rev-vdW-DF2 gives adjacent substitutional niobium (on the tungsten site) and oxygen (on the selenium site) in free-standing monolayer 2H-WSe<sub>2</sub> (remark: a carrier spreads over the cell; not checked against measurements) a formation energy when neutral (from bcc Nb, O2 gas, bcc W and solid Se) of -2.80 eV.
r²SCAN+rVV10 predicts that 1T-ZrS<sub>2</sub> (monolayer, free-standing), defect: Pt adatom (remark: not checked against measurements) has an E<sub>form</sub> (neutral, fcc Pt reference) of 1.13 eV.